formula; space group; case; functional; remark; result
O vacancy with added H near the interface of Al₂O₃ on GaAs(001) terminated by As; -; 1.8 Å into the amorphous Al2O3 from interface 1, the upper As-terminated (001) face of GaAs against Al2O3; HISS; "one site in one model; one charge is only metastable; its depth differs with its charge; the same calculation in HSE06 missed its lab check"; trap energy E_T − E_V for the 0/-1 transition, with respect to the GaAs valence band -0.07 eV
reaction Si3H8* → SiH3SiH2* + SiH3* on Ni-terminated δ-Ni2Si(100) (axes b < a < c) precovered with 2.9 CH2CHCH2 per nm²; -; 1.05 nm² cell; r²SCAN+rVV10//rev-vdW-DF2; "the same calculation in rev-vdW-DF2 missed its lab check on clean surfaces' barriers; the layer rearranges into a higher form than its reference, and a lower one may exist; an adsorbate has partly split"; reverse reaction barrier with respect to separately adsorbed products 1.60 eV
theta-Al₂O₃; C2/m; F at the O position, on the O site with 3 Al neighbours at a mean 1.79 Å, net spin 0 μB at charge +1 and 1 μB at charge 0, in a metastable form at charge +1; HISS; "one charge is never the lowest (negative U); such barriers missed their lab check, and real ones can be far lower"; hole capture barrier E_b (classical, CCD, initial charge state q = 0) 2.04 eV
third transition state in the aqueous cleavage of the Si-N bond of SiH(OH)2-NHSiH3 (a cluster model of silicon nitride) by HO2⁻ (keeping its O-O bond); -; "3 further explicit waters, etchant at 1 mol/L, associative path; at this point: Si-N breaks"; ωB97M-V/SMD//B3LYP-D4; -; "WBI(Si–N_leaving) 0.19; central Si atomic charge (IAO) 1.61 e; IAO charge q(N) of the leaving atom -0.98 e"